GaAl₃P₄ (P-43m), yttrium substituting for aluminum, an ordered alloy / r2SCAN / Bader charge of the Y atom (defect charge 0) 1.84 e
clean (10-10) surface of AlN, neutral Y atom on Al's site, 1.23 nm² cell / r2SCAN+rVV10 (remark: includes a rearrangement of the surface) / Bader charge of the Y atom (in the third atomic layer) 1.97 e